Calculations on TiGe$_{2}$ (001) [Fddd] with a NbSi$_{2}$ (0001) [P6$_{2}$22] overlayer with r2SCAN+rVV10 yield a work of separation W$_{sep}$ of 4.49 J/m², a smallest cross-interface atomic separation of 2.58 Å and a contact potential difference of 0.237 eV.